ordered Ba<sub>0.5</sub>Sr<sub>0.5</sub>Sn<sub>2</sub>O<sub>3</sub> (space group Amm2) by MACE-MPA-0 (machine-learned potential) (remark: doubtful: the cell and its end members may not have kept one structure) → mixing energy relative to BaSn<sub>2</sub>O<sub>3</sub> and SrSn<sub>2</sub>O<sub>3</sub> in the Cmcm structure 0.410 meV atom⁻¹